Compound	Symmetry	System	Theory	Remark	Isotropic hyperfine coupling constant of ¹⁷⁷Hf [MHz]	Dipolar ¹⁷⁷Hf hyperfine coupling constant T (A∥ = a<sub>iso</sub> + 2T) [MHz]
monoclinic HfO2	P21/c	S on O's site next to S on O's site, charge -1, spin 1/2, on the O site with 3 Hf at a mean 2.08 Å and the O site with 3 Hf at a mean 2.08 Å, about C1 symmetry, nucleus: Hf with 7 O at 2.07 to 2.29 Å, 3.09 Å from the atom with the most spin	PBEsol on HSE06 geometries	hardly checked against measurements for such a metal; the orbital term is left out, and may be large; the isotropic part lacks core polarization	-4.59	5.68
HfZrO4	Pc	Ga on Hf's site next to Sc on Hf's site, polar orthorhombic phase, Hf and Zr in alternate (001) planes, charge -1, spin 1/2, about C1 symmetry, nucleus: Hf with 7 O at 2.03 to 2.26 Å, 3.75 Å from the atom with the most spin	PBEsol on HSE06 geometries	this charge is never the stable one; the isotropic part lacks core polarization	-5.76	0.09
zircon-type hafnium silicate	-	cobalt substituting for hafnium, charge -2, spin 3/2, about Cs symmetry, nucleus: Hf with 8 O at 2.04 to 2.33 Å, 3.5 Å from the atom with the most spin	DD-PBE0 on HSE06 geometries	hardly checked against measurements for such a metal; the isotropic part lacks core polarization	-0.71	0.07